DFT results

Q: What does r²SCAN give for tetragonal YbHgF4 (No. 123)?
A: The bare Drude plasma energy is 1.93 eV, the lowest bare plasma energy over all polarisations is 1.16 eV, the lowest-energy plasmon is 1.47 eV, the above-plasmon transparency window width is 3.08 eV, the solar absorptivity of the opaque material is 79 % and the VLT (10 nm film) is 94 %.

Q: What does r2SCAN+rVV10 give for hexagonal Nb3Te4 (No. 176)?
A: The bare Drude plasma energy is 1.62 eV, the lowest bare plasma energy over all polarisations is 0.49 eV, the lowest-energy plasmon is 7.14 eV, the solar absorptivity of the opaque material is 58 %, the VLT (10 nm film) is 31 % and the hyperbolic window width is 0.00 eV.

Q: What does r²SCAN give for LaMg2Pt4Al (R-3m)?
A: The bare Drude plasma energy is 4.38 eV, the lowest bare plasma energy over all polarisations is 3.59 eV, the lowest-energy plasmon is 13.23 eV, the plasmonic FOM (−Re ε/Im ε) at 633 nm is 0.73, the solar absorptivity of the opaque material is 33 % and the VLT (10 nm film) is 26 %.

Task: estimate the r²SCAN result for Pd6SiBi2 (Immm).
Answer: bare Drude plasma energy 4.71 eV, lowest bare plasma energy over all polarisations 3.68 eV, plasmonic FOM (−Re ε/Im ε) at 633 nm 0.50, solar absorptivity of the opaque material 36 %, VLT (10 nm film) 28 % and hyperbolic window width 0.00 eV